| formula | symmetry | method | result |
|---|---|---|---|
| Nb<sub>14</sub>MoRh intermetallic | P4/mmm | DFT-r2SCAN | Fermi-level density of states 0.97 per eV per atom |
| Ba<sub>2</sub>CoO<sub>4</sub> (barium cobalt oxide) | Pnma | r²SCAN+U | a-axis hole effective mass 12 m_e; c-axis hole effective mass 13 m_e; b-axis hole mass m<sub>h</sub>,b 21 m_e |